Computed values

| Crystal | Case | Theory | Remark | Result |
|---|---|---|---|---|
| a regular Si-Si bond near the interface of SiO2 on Si(001) (model 3) | 1.6 Å into the Si from interface 1, total charge 0, reaction: Si-Si + H2 → Si-H + H-Si | HISS | one path at one site in one model; the reactants have a lower arrangement; not checked against measurements | Ea (forward) 1.88 eV; reaction energy -0.05 eV |
| ordinary C–C bond in the vicinity of the interface of SiO2 with the polar surfaces of 4H-SiC (model 4) | 1.1 Å into the 4H-SiC from interface 1, the Si face, (0001), of 4H-SiC against SiO2, total charge 0, reaction: C-C + HCl → C-Cl + H-C | HISS | one path at one site in one model; more than one step, with one saddle converged; not checked against measurements | Ea (forward) 4.47 eV; Ea,rev 0.25 eV |
| N3≡Si• dangling bond near the Si3N4/GaN polar-face interfaces | 5.1 Å into the amorphous Si3N4 from interface 2, the N face, (000-1), of GaN against Si3N4, total charge 0, reaction: Si• + HF → Si-F + H | LC-ωPBE | one path at one site in one model; the start was held apart, and is no minimum; a higher saddle may be missing; more than one step, with one saddle converged; the path dips below its start; not checked against measurements | Ea (forward) 0.43 eV |
| N3≡Ga• dangling bond near the SiO2/GaN polar-face interfaces | 0.7 Å into the GaN from interface 1, the Ga face, (0001), of GaN against SiO2, total charge +1, reaction: Ga-H + H on an anion → bare Ga + H2 | HISS | one path at one site in one model; an end point may not be fully relaxed; not checked against measurements | Ea (forward) 0.64 eV |
| Ge dangling bond back-bonded to three O atoms near the GeO2/Ge(001) interface | 3.7 Å into the amorphous GeO2 from interface 2, total charge 0, reaction: Ge• + HCl → Ge-Cl + H | DFT (r2SCAN) | one path at one site in one model; the released atom ends up bonded, not free; an end point may not be fully relaxed; more than one step, with one saddle converged; the path dips below its start; not checked against measurements | Ea (forward) 1.32 eV |
| Si dangling bond back-bonded to three O atoms near the interface of SiO2 on Si0.75Ge0.25(001) strained to Si | 3.6 Å into the amorphous SiO2 from interface 2, total charge 0, reaction: Si• + HCl → Si-Cl + H | DFT (r2SCAN) | one path at one site in one model; the released atom ends up bonded, not free; an end point may not be fully relaxed; more than one step, with one saddle converged; the path dips below its start; not checked against measurements | Ea (forward) 0.40 eV |
| trivalent Si center back-bonded to two N atoms and one O atom near the Si(001)/Si4O5N2 interface | 1.9 Å into the amorphous Si4O5N2 from interface 1, total charge 0, reaction: Si-H + NH3 → Si-NH2 + H2 | r²SCAN+rVV10 | one path at one site in one model; a route with other bond changes is lower; an end point may not be fully relaxed; more than one step, with one saddle converged; the path dips below its start; not checked against measurements | Ea (forward) 2.44 eV |
| O vacancy near the amorphous SiO2/amorphous InGaZnO4 interface | 0.1 Å into the amorphous SiO2 from interface 2, total charge +1, reaction: H in the O vacancy → the vacancy + H on a nearby anion | HISS | one path at one site in one model; may include a change elsewhere in the stack; not checked against measurements | Ea (forward) 2.14 eV; Ea,rev 1.38 eV; reaction energy 0.76 eV |
| Si₂Ge≡Ge• centre near the SiO2/relaxed Si0.25Ge0.75(001) interface | 1.4 Å into the Si0.25Ge0.75 from interface 1, total charge +1, reaction: Ge-H + H on an anion → bare Ge + H2 | HISS | one path at one site in one model; the reactants have a lower arrangement; the same calculation in HSE06 missed its lab check | Ea (forward) 0.25 eV; reaction energy -0.20 eV |
| regular Si-O bond near the interface of monoclinic HfO2(001) on amorphous SiO2 | 0.6 Å into the amorphous SiO2 from interface 1, total charge 0, reaction: Si-O + H2O → Si-OH + H-O | hybrid DFT (HSE06) | one path at one site in one model; the bonds that change differ from those named; not checked against measurements | Ea (forward) 1.59 eV; Ea,rev 1.50 eV; reaction energy 0.09 eV |
| dangling bond on an N atom bonded to three Ga, near Si3N4/polar-Al0.25Ga0.75N interfaces | 0.9 Å into the Al0.25Ga0.75N from interface 2, the N face, (000-1), of Al0.25Ga0.75N against Si3N4, total charge 0, reaction: N-H + H′2 → N-H′ + HH′ | r²SCAN+rVV10 | one path at one site in one model; an end point may not be fully relaxed; more than one step, with one saddle converged; not checked against measurements | Ea (forward) 0.86 eV |
| V_O near the interface of orthorhombic Hf0.5Zr0.5O2 with its (100) face on amorphous SiO2 | 5.0 Å into the amorphous SiO2 from interface 1, total charge +1, reaction: Si-H-Si → Si-Si + H on a nearby anion | DFT (r2SCAN) | one path at one site in one model; not checked against measurements | Ea (forward) 1.54 eV |